First-principles data

trigonal ordered W0.5Mo0.5S1.5Se0.5 (space group P3m1)
functional: GFN1-xTB (tight binding)
volume: 17.7 Å³/atom